[hybrid DFT (HSE06)] 4H-SiC/SiO2 heterostructure formed on the polar faces, added C atom (bonded to 1 C at 1.25 Å and 2 Si at 1.87 to 1.95 Å; 5.3 Å into the 4H-SiC from the interface at the C face (000-1) of 4H-SiC) at interstitial C (charge +2; 5.3 Å into the 4H-SiC from the interface at the C face (000-1) of 4H-SiC) in a stack (remark: one small model of the interface): ground-state IAO charge of C = -0.28 e